r2SCAN+rVV10 predicts that thiophene adsorbed on Si(111), with one H on each top Si atom (coverage 0.87 per nm², intact) has a closest-contact distance between adsorbate S and surface H atoms not bonded to each other of 2.90 Å.